tetragonal As4Ga5Sb (No. 119), neutral copper interstitial defect, 30-atom supercell, referenced to the pure elements by DFT-HSE06 (remark: doubtful: it includes the strain energy of another functional's geometry) -> defect formation energy 1.94 eV
tetragonal IrMg4Zn (No. 87), gold incorporated on the iridium sublattice, 1 out of 10 by optB88-vdW (remark: doubtful: it includes the strain energy of another functional's geometry) -> substitution energy -0.27 eV
In4PAs3 (Pmn21), (100) surface, 10.7 Å film by HISS -> electron affinity 3.92 eV
trigonal CCrNW(11-20) surface (No. 156), 8.4 Å thick film by optB86b-vdW (remark: doubtful: it includes the strain energy of another functional's geometry) -> surface energy 3.43 J/m2
monoclinic CsO4Rb3Rh (No. 8) by MACE-MPA-0 (machine-learned potential) -> bulk modulus 25 GPa
trigonal Mg3SnZn8 (No. 156), neutral zinc antisite on the magnesium site (next to 3 Mg, 1 Sn and 12 Zn), periodic cell with 36 atoms by DFT-r2SCAN -> density of states within about 0.4 eV of the Fermi level 0.267 states/eV per atom
orthorhombic Mo3S2Te6W (No. 44), neutral tellurium monovacancy (next to 3 Mo), periodic cell with 24 atoms by r2SCAN+rVV10 -> mean outward shift of the defect site's first shell of neighbours 0.033 Å, largest shift of a host atom 0.258 Å
rhombohedral BaCaGaIr(11-20) surface (No. 160), 6.5 Å thick film by DFT-PBEsol -> work function 2.81 eV
HfN (P63/mmc) by DFT-HSE06 (remark: doubtful: it includes the strain energy of another functional's geometry) -> energy of formation -1.75 eV/atom; vs experiment: HfN (B1, Fm-3m): formation enthalpy -88.2 kcal/mol (298 K)
tetragonal Ru4ScSn6(001) surface (No. 121), 4.9 Å thick film by DFT-HSE06 (remark: doubtful) -> density of states within about 0.2 eV of the Fermi level 0.631 states/eV per atom
KCl3 (P-1), Te substituting for Cl (4-fold site), 1 in 24 by DD-r2SCANH (remark: doubtful) -> calculated widest gap near the Fermi level 3.211 eV
Sc2V2O7 (C2/m), (010) surface, 4.4 Å film by DFT-HSE06 -> largest spin moment on one atom 0.834 μB
triclinic AlCu3La2Pd3 (No. 1) by DFT-r2SCAN -> density 8.260 g/cm³, mean distance to the nearest neighbour 2.638 Å, lattice constant a 5.565 Å, lattice constant b 5.642 Å, lattice constant c 5.911 Å, mean distance from Pd to its nearest neighbour 2.611 Å
orthorhombic N2TaW(110) surface (No. 36), 8.1 Å thick film by r2SCAN+SOC (remark: doubtful: it includes the strain energy of another functional's geometry) -> surface energy 2.33 J/m2
Ag6P2TeS7 (Pm) by SCAN+rVV10 (remark: doubtful: it includes the strain energy of another functional's geometry) -> energy of mixing from Ag3PS4 and Ag3PTe4 in the Pmn21 structure 15.29 meV/atom
Ca6GeO8 (Fm-3m), neutral Ge-on-Ca antisite, 30-atom cell, from the pure elements by DFT-PBEsol -> defect formation energy 4.41 eV
Ta3NbPt12 (Fmm2) by r2SCAN+D3(BJ) (remark: doubtful: it includes the strain energy of another functional's geometry) -> energy of mixing from TaPt3 and NbPt3 in the Pmmn structure -0.089 meV/atom
cubic AlCoRuTi(110) surface (No. 216), 8.3 Å thick film by SevenNet-0 (machine-learned potential) -> surface energy 1.87 J/m2
orthorhombic Ni2S4V (No. 74), platinum incorporated on the nickel sublattice (4-fold site), 1 out of 8 by PBEsol+DMFT -> largest lasting moment of a d shell in the paramagnet 0.834 μB, largest instantaneous moment of a d shell 1.974 μB
Cu3SbS4 (Pmn21), Li substituting for Cu (site 1 of 2), 1 in 12 by BEEF-vdW (remark: doubtful: the average over energy may be far from the value at the Fermi level itself, and can even change the other way) -> density of states within about 0.4 eV of the Fermi level 0.221 states/eV per atom
trigonal MoNb2S8Sn (No. 156), neutral sulfur monovacancy (site 1 of 8), periodic cell with 36 atoms by rVV10 -> density of states within about 0.4 eV of the Fermi level 0.348 states/eV per atom, spin polarisation near the Fermi level -3.20 %, net spin moment of the cell 1.026 μB, largest spin moment on one atom 0.202 μB
triclinic HgS4Se2Zn5 (No. 1) by HSEsol -> calculated widest gap near the Fermi level 1.819 eV, calculated gap between filled and empty levels 1.819 eV
triclinic Al10TiZn4Zr (No. 2) by r2SCAN+SOC -> density of states within about 0.4 eV of the Fermi level 0.308 states/eV per atom
orthorhombic Ag4Ba4CoO4Se4Zn (No. 65) by DFT-r2SCAN -> largest spin moment on one atom 2.534 μB
TiIr (Cmcm), (010) surface, 8.2 Å film by DFT-HSE06 -> calculated band gap 0.00 eV; vs experiment: bulk TiIr (phase not stated): band gap 0 eV (a metal, no gap)
tetragonal CaMnP2Rh (No. 119), neutral oxygen interstitial defect, 25-atom supercell, referenced to the pure elements by N12 (remark: doubtful: it includes the strain energy of another functional's geometry) -> defect formation energy -1.57 eV
tetragonal CuMg2Pt5 (No. 139), neutral magnesium monovacancy, 32-atom supercell, referenced to the pure elements by DFT (LDA) (remark: doubtful: it includes the strain energy of another functional's geometry) -> defect formation energy 4.02 eV
cubic AgCaCu4 (No. 216), sodium incorporated on the calcium sublattice, 1 out of 4 by r2SCAN+SOC -> substitution energy 1.06 eV
In2Ga2AsSb3 (P3m1), (11-20) surface, 6.6 Å film by DFT-HSE06 -> ionization energy 5.30 eV
Ti5Nb (Amm2), (010) surface, 9.8 Å film by vdW-DF2 -> work function 2.95 eV
hexagonal CSY2 (No. 194), silicon incorporated on the carbon sublattice, 1 out of 8 by r2SCAN+SOC -> substitution energy 1.20 eV
CoVS3 (P21/m) by PBEsol+DMFT -> largest lasting moment of a d shell in the paramagnet 0.476 μB, largest instantaneous moment of a d shell 1.877 μB, mass enhancement of the quasiparticles 1.444